r2SCAN+rVV10 predicts that 1L CuInP2S6 (CuInP2S6 structure type) (at -4% biaxial strain, uniform polarization reversal at fixed lattice, starting with the dipole pointing up, s is the path length over all atoms) (remark: not checked against measurements) has an electrostatic potential jump across the slab at s = 0.24 Å, top minus bottom vacuum of 0.40 V, an electrostatic potential jump across the slab at s = 0.47 Å, top minus bottom vacuum of 0.33 V, an electrostatic potential jump across the slab at s = 0.71 Å, top minus bottom vacuum of 0.24 V, an electrostatic potential jump across the slab at s = 0.94 Å, top minus bottom vacuum of 0.16 V, an electrostatic potential jump across the slab at s = 1.17 Å, top minus bottom vacuum of 0.08 V and an electrostatic potential jump across the slab at s = 1.42 Å, top minus bottom vacuum of 0.00 V.